## bare Mo(110) versus amorphous HfO2 with 6.7 OH per nm², initial uptake of trimethylindium with no inhibitor, precursor at 10 Pa
transition-state theory on r2SCAN+rVV10 (no better than guessing on published processes) results
remark: this method missed its lab check on sticking probabilities; first steps on ideal surfaces, not a film's selectivity; one patch of a glass that a learned potential made; this approach missed its lab check on selectivity; uptake on Mo(110) may be too high
log10 of the uptake rate on Mo(110) over that on HfO2 (150 °C): 0.0
log10 of the uptake rate on Mo(110) over that on HfO2 (250 °C): 0.0
log10 of the uptake rate on Mo(110) over that on HfO2 (350 °C): 0.0